{"formula": "shorted FeCAP made of (001)-oriented Pca21 Hf0.5Zr0.5O2 and (111)-oriented, nitrogen-terminated HfN electrodes", "case": "8 cation planes thick, ordered alloy, rock-salt HfN strained to fit the film, abrupt single-domain model, polarization counted from cubic fluorite", "xc": "r2SCAN+rVV10", "remark": "not checked against measurements; the electrode is strained by up to 5.3%; an electrode reconstructed; sensitive to spin", "E⊥ in the film (normal to the film plane, negative if opposing P) [MV/cm]": -4.2}
{"formula": "a shorted capacitor of wurtzite Al0.67Sc0.33N (0001) between Ti-ended TiN(111) electrodes", "case": "8 cation planes thick, ordered alloy with zigzag chains of the rarer cation, rock-salt TiN strained to fit the film, single domain, with Si in place of all the outermost cations at its top interface, polarized away from the top interface", "xc": "TASK on r2SCAN+rVV10 geometries", "remark": "not checked against measurements; the electrode is strained by up to 5.6%; an interface reacted; carriers spilled into the film in r2SCAN+rVV10, so barriers and fields reflect a pinned band edge, not the interface", "E⊥ in the film (normal to the film plane, negative if opposing P) [MV/cm]": 14.6}
{"formula": "a shorted capacitor of polar (Pca21) Hf0.5Zr0.5O2 (001) between Mo(110) electrodes", "case": "8 cation planes thick, ordered alloy, bcc Mo strained to fit the film, single domain, polarization counted from cubic fluorite, with In in place of all the outermost cations and 1/2 O removed for each outermost cation at its top interface, polarized away from the top interface", "xc": "RPBE on r2SCAN+rVV10 geometries", "remark": "not checked against measurements; an interface reacted", "E⊥ in the film (normal to the film plane, negative if opposing P) [MV/cm]": -10.1}
{"formula": "capacitor at V = 0 (film: wurtzite Zn0.67Mg0.33O (0001), both electrodes: NiAl (001) with Ni termination)", "case": "8 cation planes thick, ordered alloy with zigzag chains of the rarer cation, CsCl-type NiAl strained to fit the film, abrupt single-domain model", "xc": "PBEsol on r2SCAN+rVV10 geometries", "remark": "not checked against measurements; a band edge is near the Fermi level in r2SCAN+rVV10, so carriers may spill into the film", "E⊥ in the film (normal to the film plane, negative if opposing P) [MV/cm]": 2.2}